Q: What does MS1 give for orthorhombic intermetallic Pd4NiCuSn2 (Pmmm, No. 47)?
A: The average DOS within approximately ±0.4 eV of the Fermi level is 0.394 states/eV per atom.

Task: estimate the PET-OMat-S (machine-learned potential) result for tetragonal intermetallic MnFe4Al3(1 1 0) surface (P4/mmm, No. 123) (6.0-Å-thick slab).
Answer: E_surf 2.1 J/m²

Task: estimate the mBEEF result for Bi substituting for Te (site 3 of 3) in BaAg2SiSTe3 (P1) (16.7% Bi) (remark: doubtful).
Answer: net spin magnetic moment per cell 0.076 μ_B and max. atomic spin moment ms 0.017 μ_B

Task: estimate the PBEsol result for cubic intermetallic MgPtAgGa (F-43m, No. 216).
Answer: average DOS within approximately ±0.2 eV of the Fermi level 0.303 states/eV per atom, Fermi velocity averaged over the Fermi surface 10.79 10⁵ m/s, G_Hill 31.00 GPa, E_Hill 86.01 GPa, elastic stiffness c11 140.5 GPa and elastic stiffness c12 120.3 GPa

Q: What does LDA give for orthorhombic intermetallic Co2Cu5(1 0 0) surface (Immm, No. 71) (4.9-Å-thick slab)?
A: The E_vac − EF is 4.4 eV.

Task: estimate the HSE06+D3 result for monoclinic ordered GaSe0.5S0.5 (Cm, No. 8).
Answer: calculated bandgap 2.5 eV

Task: estimate the HSE06 result for orthorhombic Sr3SiO(0 0 1) surface (Pnma, No. 62) (3.5-Å-thick slab).
Answer: CBM depth below vacuum 2.2 eV

Task: estimate the BEEF-vdW result for a neutral Ga vacancy in Sr6RhGa2 (P31m) (27-atom cell, from the pure elements) (remark: doubtful: it includes the strain energy of another functional's geometry).
Answer: energy of formation 1.2 eV